{"compound": "hydroxylated β-Ga2O3(010), with 5.8 terminal OH and 5.8 bridging OH per nm²", "system": "Zr atom (in C9H17N2Zr; bonded to 2 N and 5 C, and to 3 O of the surface) of the adsorbed product of the step O-H* + ZrCp(NMe2)3 → O-Zr(C5H5)(NMe2)2* + HNMe2, coverage 0.73 per nm²", "method": "PBEsol ΔSCF on r2SCAN+rVV10 geometries", "remark": "not checked against measurements; the product may have lower forms; less sure for a transition metal in a compound", "Zr 3d5/2 BE shift relative to Zr with 3 N and 5 C neighbors in free ZrCp(NMe2)3 molecules [eV]": 0.64}
{"compound": "F/Si(100)-(2×1) (1 ML, one F per dimer atom)", "system": "Zr atom (in C9H17N2Zr; bonded to 2 N and 5 C, and to 2 F of the surface) of reacted ZrCp(NMe2)3 (split into C9H17FN2Zr (with F from the slab, on F) and C2H6N (on Si)), θ = 0.85 nm⁻²", "method": "PBEsol ΔSCF on r2SCAN+rVV10 geometries", "remark": "not checked against measurements; other products may be lower; less sure for a transition metal in a compound", "Zr 3d5/2 BE shift relative to Zr with 3 N and 5 C neighbors in free ZrCp(NMe2)3 molecules [eV]": 0.95}
{"compound": "hydroxylated monoclinic ZrO2(-111), with 4.5 bridging OH per nm²", "system": "surface Zr atom (bonded to 7 O and H; 1.7 Å below the adsorbate-free surface's top heavy atom) beside intact adsorbed trisilylamine, coverage 0.75 per nm²", "method": "HSE06 ΔSCF on r2SCAN+rVV10 geometries", "remark": "its lab check passed, but had no case like this; less sure for a transition metal in a compound", "EB(Zr 3d5/2) − EB(substrate Zr 3d5/2) [eV]": 0.11}
{"compound": "pristine (010) facet of Pnma NiSi (smallest lattice constant b)", "system": "Zr atom (bonded to 4 N, and to Ni and Si of the surface) of intact adsorbed Zr(NMe2)4, θ = 0.44 nm⁻²", "method": "RPBE ΔSCF on r2SCAN+rVV10 geometries", "remark": "not checked against measurements; the thin slab distorts; the surface is metastable, as it has a lower form; partly dissociated, with a bond stretched by over 18%; less sure for a transition metal in a compound", "core-level Zr 3d5/2 binding-energy shift (relative to Zr bonded to 4 N in gaseous Zr(NMe2)4, after adding the adsorbate-free surface's work function) [eV]": -0.10}